DFT results

DFT-HSE06 gives As on Ga's site with added H near the interface of Al2O3 on cation-terminated In0.5Ga0.5As(001) (3.1 Å into the In0.5Ga0.5As from interface 1, the upper cation-terminated (001) face of In0.5Ga0.5As against Al2O3) (remark: one site in one model; its depth differs with its charge; this method missed its lab check) an isotropic As-75 hyperfine coupling of the atom with the most spin (charge state 0) of 210.9 MHz.